r2SCAN predicts that Ba$_6$Mg$_5$Zn in #65 has a computed band gap of 0.00 eV.
r2SCAN+rVV10 gives C$_{32}$H$_{32}$CuN$_2$O$_{10}$ in #2 a computed band gap of 1.52 eV.